Computed values

According to RPBE, SiPb (space group No. 186) has a density of electronic states g(E) within roughly 0.2 eV on either side of the Fermi level of 0.065 states/eV per atom. At the PBEsol level, PtNi₃SiGe₃ (space group No. 6) shows a density of electronic states g(E) within roughly 0.2 eV on either side of the Fermi level of 0.309 states/eV per atom. At the PBEsol level, ordered W₀.₅Mo₀.₅N (space group No. 164) (+3.6% biaxial strain parallel to (0001)) shows a density of electronic states g(E) within roughly 0.2 eV on either side of the Fermi level of 0.450 states/eV per atom, a ⟨vF⟩ of 6.958 10⁵ m/s, an E_strained − E_unstrained of 50.56 meV per atom and a ⟨σ∥⟩ (tension positive) of 22.05 GPa. According to LDA, Li₂CuBi (space group No. 225) (P = 12 GPa) has a density of electronic states g(E) within roughly 0.2 eV on either side of the Fermi level of 0.283 states/eV per atom and a ⟨vF⟩ of 8.120 10⁵ m/s. At the r²SCAN level, Li₂Mg₄CoAu (space group No. 166) (ε = +2.4% along [0001], all other strain components zero) shows a density of electronic states g(E) within roughly 0.2 eV on either side of the Fermi level of 0.507 states/eV per atom. According to revPBE, Ti3NbN4 (space group P4/mmm) has a density of electronic states g(E) within roughly 0.2 eV on either side of the Fermi level of 0.437 states/eV per atom. At the r²SCAN level, MnP-type NiSi (space group No. 62) shows a density of electronic states g(E) within roughly 0.2 eV on either side of the Fermi level of 0.237 states/eV per atom. At the LDA level, LiCaPb₂ (space group No. 216) shows a density of electronic states g(E) within roughly 0.2 eV on either side of the Fermi level of 0.440 states/eV per atom and a ⟨vF⟩ of 6.111 10⁵ m/s. According to PBE+SOC, Cs-I (+1.5% biaxial strain parallel to (111)) has a density of electronic states g(E) within roughly 0.2 eV on either side of the Fermi level of 0.907 states/eV per atom, a ⟨vF⟩ of 6.936 10⁵ m/s, an E_strained − E_unstrained of 1.430 meV per atom and a ⟨σ∥⟩ (tension positive) of 0.188 GPa. According to PBE+D3, Au4In3Sn (space group Pmm2) (-3.6% uniaxial strain along [001]) has a density of electronic states g(E) within roughly 0.2 eV on either side of the Fermi level of 0.329 states/eV per atom. According to AM05, PbZnSSe (space group No. 123) has a density of electronic states g(E) within roughly 0.2 eV on either side of the Fermi level of 0.217 states/eV per atom and a ⟨vF⟩ of 7.178 10⁵ m/s. At the r²SCAN level, a freestanding sheet of CoO₂ (remark: doubtful: the run may have ended in a false, metastable or unconverged electronic or spin state) shows a density of electronic states g(E) within roughly 0.2 eV on either side of the Fermi level of 0.661 states/eV per atom, a spin polarization P close to the Fermi level of -99.97 % and a maximum spin magnetic moment on a single atom of 0.732 Bohr magnetons. According to PBE+D3, BaSb₂ (space group No. 12) has a density of electronic states g(E) within roughly 0.2 eV on either side of the Fermi level of 0.429 states/eV per atom and a ⟨vF⟩ of 4.944 10⁵ m/s. At the r²SCAN level, PbFe₂SnO₆ (space group No. 123) (remark: doubtful) shows a density of electronic states g(E) within roughly 0.2 eV on either side of the Fermi level of 0.324 states/eV per atom. At the revPBE level, NiAu (space group No. 166) shows a density of electronic states g(E) within roughly 0.2 eV on either side of the Fermi level of 1.268 states/eV per atom, a ⟨vF⟩ of 2.936 10⁵ m/s, a spin polarization P close to the Fermi level of -68.24 % and a maximum spin magnetic moment on a single atom of 0.485 Bohr magnetons. According to LDA, Fe₃Pb₂ (space group No. 166) has a density of electronic states g(E) within roughly 0.2 eV on either side of the Fermi level of 0.627 states/eV per atom, a spin polarization P close to the Fermi level of -16.16 % and a maximum spin magnetic moment on a single atom of 2.289 Bohr magnetons. At the rev-vdW-DF2 level, ordered LaSe₀.₇₅S₀.₂₅ (space group No. 221) (lattice fixed to that of Lu₄Se₃S) shows a density of electronic states g(E) within roughly 0.2 eV on either side of the Fermi level of 0.374 states/eV per atom. According to r²SCAN, IrPtSi₂ (space group No. 31) (ε = +1% along [100], all other strain components zero) has a density of electronic states g(E) within roughly 0.2 eV on either side of the Fermi level of 0.123 states/eV per atom, an E_strained − E_unstrained of 1.460 meV per atom and a longitudinal stress in uniaxial tension (+) or compression (−) of 3.161 GPa. At the PBE level, AgInSn (space group No. 38) (remark: doubtful) shows a density of electronic states g(E) within roughly 0.2 eV on either side of the Fermi level of 0.354 states/eV per atom. According to revTPSS, VMoN₂ (space group No. 164) (under biaxial strain of +2.4% in the (0001) plane, other dimensions fixed) has a density of electronic states g(E) within roughly 0.2 eV on either side of the Fermi level of 0.498 states/eV per atom and a ⟨vF⟩ of 4.643 10⁵ m/s. At the PBE level, Mn₃Co₄Ni (space group No. 38) shows a density of electronic states g(E) within roughly 0.2 eV on either side of the Fermi level of 1.621 states/eV per atom. According to r²SCAN, Sr₂PdWO₆ (space group No. 225) has a density of electronic states g(E) within roughly 0.2 eV on either side of the Fermi level of 0.304 states/eV per atom. Experiment gives CoFe (Pm-3m) at ambient pressure an ordered moment of 2.9 μB (for Fe, ordered alloy, neutron diffraction and magnetometer). At the PBEsol level, CoFe (space group Cmmm) (at 4 GPa) shows a density of electronic states g(E) within roughly 0.2 eV on either side of the Fermi level of 0.930 states/eV per atom, a ⟨vF⟩ of 3.548 10⁵ m/s, a spin polarization P close to the Fermi level of -60.07 % and a maximum spin magnetic moment on a single atom of 2.491 Bohr magnetons. According to LDA, Au₂Cu₂InAg (space group No. 107) has a density of electronic states g(E) within roughly 0.2 eV on either side of the Fermi level of 0.343 states/eV per atom.